Simulation summary

Task: estimate the r2SCAN result for ThCr2Si2-type LaCo2Si2(103) surface (terminated by Co over Si).
Answer: direction-averaged surface stress (tensile positive) 0.4 N/m

Q: What does HSE06 give for N_O–Y_Zr in zircon-type ZrSiO4 (remark: N_O–Y_Zr(+4) may not be converged; the host may rearrange around N_O–Y_Zr(+4))?
A: The μ_spin(q = +4) is 0 μ_B.

Q: What does r²SCAN+rVV10 give for BaCuS3(001) surface in P21 (terminated by S over S and Ba)?
A: The E_surf is 0.4 J/m2.

Task: estimate the r2SCAN result for LaNi4Rh(110) surface in Cmmm (terminated by half a layer of LaNi over Ni).
Answer: direction-averaged surface stress (tensile positive) 1.9 N/m

Q: What does HSE06 give for the point defect Y_i in BaY2Te4 in Pnma (remark: further charges may be stable)?
A: The transition level ε(2+/3+) measured from the VBM is 0.92 eV, the transition level ε(2+/3+) measured down from the CBM is 0.48 eV, the transition level ε(+/2+) measured from the VBM is 1.28 eV and the transition level ε(+/2+) measured down from the CBM is 0.13 eV.

Q: What does r²SCAN with HSE06 band edges give for Ba on Rb's site in hexagonal RbMgF3 in P63/mmc (site 2b at 0 0 0.25) (remark: further charges may be stable)?
A: The ZPL energy for hole capture by the 0 charge state is 8.67 eV, the lattice reorganization energy λ (h⁺ capture, initial q = 0) is 1.65 eV, the average phonon energy for hole capture in charge state 0 is 41 meV, the Huang–Rhys factor (lower bound) for hole capture in the 0 charge state is 40.7, the classical hole capture barrier from the configuration coordinate diagram (initial charge 0) is 7.47 eV and the Eem (radiative h⁺ capture, initial charge 0) is 7.02 eV.

Q: What does r2SCAN give for cubic perovskite BaNbO3(111) surface in Pm-3m (terminated by Nb over BaO3 and, on the other side, terminated by BaO3 over Nb)?
A: The mean specific surface energy is 1.73 J/m2 and the average of the principal surface stresses (mean of both faces, tension positive) is -1.6 N/m.

Q: What does HSE06 give for C on N's site in BeAl2SiN4 in I-42m?
A: The transition level ε(+/3+) measured from the VBM is 0.11 eV, the transition level ε(+/3+) measured down from the CBM is 4.58 eV, the transition level ε(0/+) measured from the VBM is 1.08 eV, the transition level ε(0/+) measured down from the CBM is 3.61 eV, the transition level ε(−/0) measured from the VBM is 2.06 eV and the transition level ε(−/0) measured down from the CBM is 2.63 eV.